Computed values

TiMn$_3$Ga$_2$C$_2$ in #156 | r2SCAN (remark: metallic, and in good metals electrons carry most of the heat) | bulk modulus divided by modulus of rigidity: 1.56 | longitudinal sound velocity: 6.71 km s⁻¹ | transverse sound velocity: 3.94 km s⁻¹ | mean acoustic wave velocity: 4.37 km s⁻¹ | θ$_{Debye}$: 571 K | theoretical minimum κ$_L$: 1.6 W/m-K
C$_3$H$_9$Br$_2$N in #14 | r2SCAN+rVV10 | bulk modulus divided by modulus of rigidity: 2.43 | longitudinal sound velocity: 3.00 km s⁻¹ | transverse sound velocity: 1.55 km s⁻¹ | mean acoustic wave velocity: 1.73 km s⁻¹ | θ$_{Debye}$: 232 K | theoretical minimum κ$_L$: 0.69 W/m-K
Nb$_{15}$MoO$_{40}$F in #5 | r2SCAN | bulk modulus divided by modulus of rigidity: 2.61 | longitudinal sound velocity: 7.53 km s⁻¹ | transverse sound velocity: 3.79 km s⁻¹ | mean acoustic wave velocity: 4.25 km s⁻¹ | θ$_{Debye}$: 526 K | theoretical minimum κ$_L$: 1.5 W/m-K
CaIrAsO$_6$ in #163 | r2SCAN | bulk modulus divided by modulus of rigidity: 2.12 | longitudinal sound velocity: 5.73 km s⁻¹ | transverse sound velocity: 3.08 km s⁻¹ | mean acoustic wave velocity: 3.44 km s⁻¹ | θ$_{Debye}$: 444 K | theoretical minimum κ$_L$: 1.2 W/m-K
SrCaLa$_2$Rh in #123 | r2SCAN (remark: metallic, and in good metals electrons carry most of the heat) | bulk modulus divided by modulus of rigidity: 2.01 | longitudinal sound velocity: 3.57 km s⁻¹ | transverse sound velocity: 1.95 km s⁻¹ | mean acoustic wave velocity: 2.18 km s⁻¹ | θ$_{Debye}$: 193 K | theoretical minimum κ$_L$: 0.37 W/m-K
Y3ZnIn2 in P-3m1 | r2SCAN (remark: metallic, and in good metals electrons carry most of the heat) | bulk modulus divided by modulus of rigidity: 2.02 | longitudinal sound velocity: 4.16 km s⁻¹ | transverse sound velocity: 2.27 km s⁻¹ | mean acoustic wave velocity: 2.53 km s⁻¹ | θ$_{Debye}$: 257 K | theoretical minimum κ$_L$: 0.56 W/m-K
Ba2PtAs2 in C2/m | r2SCAN+rVV10 (remark: metallic, and in good metals electrons carry most of the heat) | bulk modulus divided by modulus of rigidity: 1.93 | longitudinal sound velocity: 3.58 km s⁻¹ | transverse sound velocity: 1.98 km s⁻¹ | mean acoustic wave velocity: 2.21 km s⁻¹ | θ$_{Debye}$: 215 K | theoretical minimum κ$_L$: 0.45 W/m-K
AgGaSnSe4 in I-4 | r2SCAN+rVV10 | bulk modulus divided by modulus of rigidity: 2.03 | longitudinal sound velocity: 3.22 km s⁻¹ | transverse sound velocity: 1.75 km s⁻¹ | mean acoustic wave velocity: 1.96 km s⁻¹ | θ$_{Debye}$: 195 K | theoretical minimum κ$_L$: 0.42 W/m-K
BaCaCdAs$_2$ in #36 | r2SCAN+rVV10 | bulk modulus divided by modulus of rigidity: 1.54 | longitudinal sound velocity: 4.11 km s⁻¹ | transverse sound velocity: 2.43 km s⁻¹ | mean acoustic wave velocity: 2.69 km s⁻¹ | θ$_{Debye}$: 264 K | theoretical minimum κ$_L$: 0.54 W/m-K
Ca$_4$Pt in #141 | r2SCAN (remark: metallic, and in good metals electrons carry most of the heat) | bulk modulus divided by modulus of rigidity: 1.81 | longitudinal sound velocity: 3.81 km s⁻¹ | transverse sound velocity: 2.15 km s⁻¹ | mean acoustic wave velocity: 2.39 km s⁻¹ | θ$_{Debye}$: 218 K | theoretical minimum κ$_L$: 0.42 W/m-K
Ag4AuTe5 in I4/m | r2SCAN+rVV10 (remark: metallic, and in good metals electrons carry most of the heat) | bulk modulus divided by modulus of rigidity: 3.01 | longitudinal sound velocity: 3.28 km s⁻¹ | transverse sound velocity: 1.57 km s⁻¹ | mean acoustic wave velocity: 1.77 km s⁻¹ | θ$_{Debye}$: 182 K | theoretical minimum κ$_L$: 0.43 W/m-K
YOF in #14 | r2SCAN | bulk modulus divided by modulus of rigidity: 2.26 | longitudinal sound velocity: 6.50 km s⁻¹ | transverse sound velocity: 3.43 km s⁻¹ | mean acoustic wave velocity: 3.84 km s⁻¹ | θ$_{Debye}$: 472 K | theoretical minimum κ$_L$: 1.3 W/m-K